1. bare W(110), MoCl5 adsorbed on a full inhibitor layer of hexanethiol (bound by HexSH → C6H13S* + ½ H2; 6.1 per nm²), less one molecule per cell,, 1.48 nm² cell: transition-state theory on r²SCAN+rVV10 (remark: not checked against measurements; each molecule is taken to wait as the bound ion; it binds more strongly between the inhibitors; the adsorbed precursor is ionized, so this holds only at about one per cell; the reference layer relaxed to a lower form; with estimated vibrations) Arrhenius activation energy of molecular desorption (400 °C) 1.67 eV, log10 of the prefactor of molecular desorption in s⁻¹ (400 °C) 16.8, log10 of the rate constant of molecular desorption in s⁻¹ (250 °C) 0.8, log10 of the rate constant of molecular desorption in s⁻¹ (400 °C) 4.4, log10 of the rate constant of molecular desorption in s⁻¹ (550 °C) 6.6
2. NH2/NH-terminated amorphous Si3N4 (4.3 NH2/nm², 4.3 NH/nm²), tetrakis(dimethylamido)hafnium adsorbed on a full inhibitor layer of butylamine (bound by BuNH2 → C4H11N*; 1.7 per nm²), less one molecule per cell,, 1.16 nm² cell: transition-state theory on r²SCAN+rVV10 (remark: not checked against measurements; one patch of a glass that a learned potential made; the slab has a lower form; with estimated vibrations) Arrhenius activation energy of molecular desorption (250 °C) 1.48 eV, log10 of the prefactor of molecular desorption in s⁻¹ (250 °C) 23.7, log10 of the rate constant of molecular desorption in s⁻¹ (150 °C) 6.1, log10 of the rate constant of molecular desorption in s⁻¹ (250 °C) 9.5, log10 of the rate constant of molecular desorption in s⁻¹ (350 °C) 11.7
3. amorphous SiO2 with 4.1 OH per nm², tetrakis(ethylmethylamido)hafnium adsorbed, 1.45 nm² cell: transition-state theory on optB88-vdW//r²SCAN+rVV10 (remark: not checked against measurements; one patch of a glass that a learned potential made; the slab has a lower form) Arrhenius activation energy of molecular desorption (250 °C) 1.59 eV, log10 of the rate constant of molecular desorption in s⁻¹ (150 °C) 2.9, log10 of the rate constant of molecular desorption in s⁻¹ (250 °C) 6.6, log10 of the rate constant of molecular desorption in s⁻¹ (350 °C) 9.0, log10 of the rate constant of molecular desorption in s⁻¹ (450 °C) 10.8
4. bare Ru(0001) surface, trimethylaluminium adsorbed on a full inhibitor layer of (dimethylamino)trimethylsilane (bound by SiMe3(NMe2) → SiC5H14N* + ½ H2; 1.9 per nm²), less one molecule per cell,, 1.57 nm² cell: transition-state theory on r²SCAN+rVV10 (remark: not checked against measurements; with estimated vibrations) Arrhenius activation energy of molecular desorption (250 °C) 1.96 eV, log10 of the prefactor of molecular desorption in s⁻¹ (250 °C) 18.5, log10 of the rate constant of molecular desorption in s⁻¹ (150 °C) -4.9, log10 of the rate constant of molecular desorption in s⁻¹ (250 °C) -0.4, log10 of the rate constant of molecular desorption in s⁻¹ (350 °C) 2.6
5. non-crystalline Al2O3 with 7.2 surface OH groups per square nanometer, MoCl5 adsorbed on a full inhibitor layer of bis(dimethylamino)dimethylsilane (bound by SiMe2(NMe2)2 + H* → SiC4H12N* + C2H7N; 1.8 per nm²), less one molecule per cell,, 1.11 nm² cell: transition-state theory on rev-vdW-DF2//r²SCAN+rVV10 (remark: not checked against measurements; one patch of a glass that a learned potential made; the slab has a lower form; with estimated vibrations) Arrhenius activation energy of molecular desorption (400 °C) 1.51 eV, log10 of the rate constant of molecular desorption in s⁻¹ (250 °C) 3.4, log10 of the rate constant of molecular desorption in s⁻¹ (400 °C) 6.7, log10 of the rate constant of molecular desorption in s⁻¹ (550 °C) 8.7